Computed values

Q: What does r2SCAN+U give for PtFeAcO$_6$ (P312)?
A: The ab-plane hole mass is 2.6 m₀ and the hole effective mass along [001] is 2.5 m₀.

Task: estimate the r2SCAN+U shifted to the HSE06 gap result for CoZnGe$_2$O$_6$ (P2$_1$/c).
Answer: n(589 nm) at 37° from c 1.88, refractive index along the b axis at 589 nm 1.90 and n (λ = 589 nm, E at 24° to a) 1.91

Q: What does r2SCAN meta-GGA give for CuRhV$_6$ (Pm$\bar{3}$)?
A: The volume per atom is 13.1 A^3/atom.

Q: What does r2SCAN+rVV10 give for CuLaBaTe$_3$ (P2$_1$/m)?
A: The CBM effective mass is 0.50 m₀.